Compound & Symmetry & Method & Result \\
\hline
Zn₂CoLa & Cmcm, orthorhombic & r2SCAN & volume 18.6 Å³/atom \\
PdSiTe3 & C2/m & r2SCAN+rVV10 & electron density of states mass 0.65 m_e; effective density of conduction states at 300 K 1.3e+19 per cm³; distance to the next conduction band 0.14 eV; hole mass 0.95 m_e; hole density of states mass 1.4 m_e; effective density of valence states at 300 K 4.2e+19 per cm³ \\
C30H18N6O4S12 & P-1 & r2SCAN+rVV10 & electron density of states mass 13 m_e; effective density of conduction states at 300 K 1.1e+21 per cm³; distance to the next conduction band 0.96 eV; hole mass 6.8 m_e; hole density of states mass 6.4 m_e; effective density of valence states at 300 K 4.1e+20 per cm³ \\
AuScGe & F4̄3m, cubic & r2SCAN & electron density of states mass 1.9 m_e; effective density of conduction states at 300 K 6.7e+19 per cm³; distance to the next conduction band 1.14 eV; hole mass 0.45 m_e; hole density of states mass 1.6 m_e; effective density of valence states at 300 K 5e+19 per cm³ \\